We ran PBEsol on a neutral Ga-on-Sn antisite in Y3NiGa3Sn2 (P31m) (27-atom cell) and found that its electronic density of states near the Fermi level (within about 0.4 eV) is 0.463 states/eV per atom.

We ran PBEsol on a Bi-on-W substitution (Bi_W) (site 1 of 2) in TaW2MoP4 (P3m1, trigonal) (substituted fraction x = 1/8) and found that its electronic density of states near the Fermi level (within about 0.4 eV) is 0.398 states/eV per atom.

We ran r²SCAN on a Ni-on-Co substitution (Ni_Co) in ScCoIn5 (P4/mmm, tetragonal) (substituted fraction x = 1/4) and found that its electronic density of states near the Fermi level (within about 0.4 eV) is 0.393 states/eV per atom.

We ran rev-vdW-DF2 on a P-on-N substitution (P_N) in Hf6N2O (P-31m, trigonal) (substituted fraction x = 1/6) and found that its electronic density of states near the Fermi level (within about 0.4 eV) is 0.630 states/eV per atom.

When Ag substituting for Cd in BaPt2Cd4 (P42/mnm) (1 in 16) is calculated with HSE06, the electronic density of states near the Fermi level (within about 0.4 eV) is 0.292 states/eV per atom.

We ran SCAN on MgYNiCu (F-43m, cubic) and found that its electronic density of states near the Fermi level (within about 0.4 eV) is 0.639 states/eV per atom.

When Mg2WPd9 (P4/mmm, tetragonal) is calculated with HSE06, the electronic density of states near the Fermi level (within about 0.4 eV) is 0.391 states/eV per atom.

When PdPt5NiSn (Pmmm, orthorhombic) is calculated with PBEsol (remark: doubtful: the average over energy may be far from the value at the Fermi level itself, and can even change the other way), the electronic density of states near the Fermi level (within about 0.4 eV) is 1.223 states/eV per atom.